| Compound | Symmetry | System | Method | Result |
|---|---|---|---|---|
| CaPb₂Zr₃O₉ | Amm2 | - | PBEsol | longest Pb bond length in the first coordination shell 2.335 Å |
| KScPb₂O₆ | Amm2 | under 12 GPa | r2SCAN | longest Pb bond length in the first coordination shell 2.153 Å; (V − V0)/V0 -9.418 % |
| SrPbZr₂O₆ | Pmm2 | under uniaxial strain of -3.6% in the [010] direction | PBE | longest Pb bond length in the first coordination shell 2.517 Å; average Poisson strain 1.589 % |
| ordered PbGe₀.₂₅Sn₀.₇₅ | P2 | under uniaxial strain of -2% in the [001] direction | r2SCAN | longest Pb bond length in the first coordination shell 2.962 Å; average Poisson strain 0.738 % |
| Pb₂SnS₂Se | Imm2 | under uniaxial strain of +1% in the [100] direction | PBEsol | longest Pb bond length in the first coordination shell 3.058 Å; average Poisson strain -0.321 % |
| PbSi₂Ge₃ | C222 | (010) biaxial strain, ε = -1.5% | PBE | longest Pb bond length in the first coordination shell 2.680 Å; (010) out-of-plane strain 1.181 % |
| SnPbGeSi | Pmm2 | (001) biaxial strain, ε = +3% | PBEsol | longest Pb bond length in the first coordination shell 2.736 Å; (001) out-of-plane strain -2.933 % |
| Ag2PbO2 | C2/c | -1% uniaxial strain along [100] | PBE | longest Pb bond length in the first coordination shell 2.487 Å; average Poisson strain 0.389 % |